Computed values

| Formula | Space group | Case | Functional | Remark | Result |
|---|---|---|---|---|---|
| (10-10) Mg₃Y₃PtSi₂ surface | No. 189 | 6.2 Å thin film | HISS+SOC | - | work function Φ 2.98 eV |
| MgHgZn₄S₆ | No. 156 | neutral lithium in an interstitial position, 36-site supercell, all Δμ = 0 relative to the elemental phases | SCAN+rVV10 | doubtful: it includes the strain energy of another functional's geometry | E_form 0.01 eV |